{"formula": "(100) orthorhombic LaRhO3 surface", "sg": "Pnma, no. 62", "case": "terminated by 2 O over La, from the bulk band edges", "xc": "HSE", "VBM depth below vacuum [eV]": 5.3}
{"formula": "NdCrOSe2", "sg": "C2/m", "case": "(100) surface, ending in half a plane of Se over Se and 2 Cr", "xc": "r²SCAN", "electron work function [eV]": 5.0}
{"formula": "orthorhombic MgZnSe2", "sg": "Pmn2_1, no. 31", "case": "neutral vacant Mg site (Vac(Mg)), μ_Mg at the Mg-rich limit", "xc": "r²SCAN+rVV10", "energy of formation with atoms fixed at their unrelaxed positions [eV]": 5.56, "net magnetic moment change Δμ [μB]": 2}
{"formula": "monoclinic CaAl2O4", "sg": "P2_1/m, no. 11", "case": "vacant Ca site (Vac(Ca))", "xc": "HSE", "(-1/+1) thermodynamic transition level above the valence band edge [eV]": 0.64, "(-1/+1) thermodynamic transition level below the conduction band edge [eV]": 6.25, "(-2/-1) thermodynamic transition level above the valence band edge [eV]": 0.97, "(-2/-1) thermodynamic transition level below the conduction band edge [eV]": 5.91}
{"formula": "KNb3O8", "sg": "Cmcm", "case": "Hf on Nb's site, site 4c at 0 0.76 0.25", "xc": "r²SCAN with HSE06 band edges", "no-phonon line energy for electron trapping by the defect in charge state 0 [eV]": 2.86, "reorganisation energy λ for electron capture by a centre of charge 0 [eV]": 1.22, "average phonon energy ⟨ħω⟩ for electron trapping at a defect of charge 0 [meV]": 53, "lower limit of the Huang-Rhys parameter for electron capture at q = 0": 22.9, "classical energy barrier to non-radiative electron capture by the defect in charge state 0 [eV]": 0.56, "emission peak energy for radiative electron capture in charge state 0 [eV]": 1.65}
{"formula": "monoclinic Ga2O3", "case": "N-Be pair (N(O)–Be(Ga))", "xc": "r²SCAN", "remark": "Be_Ga–N_O(+6) has rearranged away from the named sites; the host may rearrange around Be_Ga–N_O(+6); Be_Ga–N_O(+6) may not be converged; Be_Ga–N_O(+4) has rearranged away from the named sites; Be_Ga–N_O(+4) may not be converged; the host may rearrange around Be_Ga–N_O(+4)", "(+4/+6) thermodynamic transition level above the valence band edge [eV]": -0.44}
{"formula": "tetragonal MgHgTe2", "sg": "I-42d, no. 122", "case": "F-for-Te substitution (F(Te)), at the chemical potential limit most favorable to the defect", "xc": "r²SCAN+rVV10 with HSE06 band edges", "defect formation energy at the valence band maximum (q = +1) [eV]": 0.48, "defect formation energy at the valence band maximum (q = -1) [eV]": 2.67, "defect formation energy at the valence band maximum (q = -2) [eV]": 4.51, "defect formation energy at the valence band maximum (q = -3) [eV]": 5.86}
{"formula": "zinc-blende SiGe", "sg": "F-43m", "case": "B on Ge's site next to B on Ge's site, an ordered alloy", "xc": "HSE", "remark": "shallow levels aren't counted", "equilibrium charge state over the whole gap [e]": -2}
{"formula": "monoclinic HfS3", "sg": "P2_1/m, no. 11", "case": "vacant Hf site (Vac(Hf))", "xc": "r²SCAN+rVV10 with HSE06 band edges", "zero-phonon line energy E_ZPL for capture of a hole by the defect with charge -2 [eV]": 1.33, "dFC (hole capture, initial charge state -2) [eV]": 0.17, "mean phonon energy ħω for hole capture at q = -2 [meV]": 33, "lower bound on the Huang–Rhys factor S for hole capture in charge state -2": 5.2, "classical activation energy for non-radiative capture of a hole by the defect with charge -2 [eV]": 1.94, "emission maximum assuming radiative hole capture by a center of charge -2 [eV]": 1.16}
{"formula": "alpha-Ag3VO4", "case": "Ag–V antisite pair, charge: 0", "xc": "r²SCAN", "swap energy ΔE_swap for two nearby atoms [eV]": 3.08}
{"formula": "orthorhombic LiCa7Ge3H3", "sg": "Pnma, no. 62", "case": "Na-for-Ca substitution (Na(Ca)), 8d: 0.09, 0.11, 0.94", "xc": "r²SCAN with HSE06 band edges", "number of unpaired spins in charge state 0": 1, "number of unpaired spins in charge state -1": 0.00}
{"formula": "SrZnSbF", "sg": "P4/nmm", "case": "(102) surface, ending in ZnF over Sb, from the bulk band edges", "xc": "r²SCAN", "VBM depth below vacuum [eV]": 3.6}